{"compound": "chalcopyrite CdSiP2", "system": "Ru substituting for Cd, 1 in 8", "method": "WC", "remark": "doubtful: it includes the strain energy of another functional's geometry", "substitution energy [eV]": 1.2}
{"compound": "ZrHf2S6", "space_group": "P-31m", "method": "SevenNet-0+D3(BJ) (machine-learned potential)", "volume per atom [Å³ per atom]": 22}
{"compound": "tetragonal HfVGe(100) surface", "space_group": "#129", "system": "14.6 Å film", "method": "r2SCAN", "mean nearest-neighbour (NN) spacing [Å]": 2.609, "slab thickness d between the centres of the outermost atoms [Å]": 13.14, "minimum nearest-neighbour distance [Å]": 2.513}
{"compound": "trigonal AgCuAl3", "space_group": "#164", "system": "Pd substituting for Ag, 1 in 8", "method": "PBEsol", "D(E) averaged from about 0.4 eV below to about 0.4 eV above E_F [states/eV per atom]": 0.290}
{"compound": "CuBC4N4", "space_group": "P-43m", "system": "Mn substituting for Cu, 1 in 4", "method": "HSE06", "theoretical widest DOS gap near the Fermi level E_F [eV]": 3.564, "net spin magnetization integrated over the cell [μB]": 4, "largest single-site spin moment (m_max) [μB]": 3.941}
{"compound": "hexagonal YScIr(10-10) surface", "space_group": "#189", "system": "18.3 Å film", "method": "r2SCAN", "workfunction [eV]": 2.9}
{"compound": "LuCd", "system": "slab model of the (110) surface, about 13 Å thick, with Hg for the outermost Cd", "method": "PBEsol", "D(E) averaged from about 0.2 eV below to about 0.2 eV above E_F [states/eV per atom]": 0.752}
{"compound": "rhombohedral SrLa3MgIn3", "space_group": "#160", "method": "r2SCAN", "D(E) averaged from about 0.4 eV below to about 0.4 eV above E_F [states/eV per atom]": 0.643, "mixing energy relative to La4MgIn3 and Sr4MgIn3 in the R-3m structure [meV/atom]": -2.943}
{"compound": "CaZnTeO5", "space_group": "C2/c", "system": "Ga substituting for Zn, 1 in 4", "method": "rev-vdW-DF2", "theoretical widest DOS gap near the Fermi level E_F [eV]": 1.597, "theoretical E_LUMO − E_HOMO [eV]": 0.000}
{"compound": "Cd2Hg3S2Te3", "space_group": "R3m", "system": "(11-20) surface, 8.8 Å film", "method": "LDA", "remark": "doubtful: it includes the strain energy of another functional's geometry", "surface energy per unit area [J/m^2]": 0.3}
{"compound": "cubic BaCaMgZn", "space_group": "#216", "system": "neutral Ca antisite on the Mg site, 32-atom cell", "method": "optB88-vdW", "D(E) averaged from about 0.4 eV below to about 0.4 eV above E_F [states/eV per atom]": 0.850}
{"compound": "triclinic Ba3SrSn2Te6", "space_group": "#1", "method": "PBEsol", "volume per atom [Å³ per atom]": 38}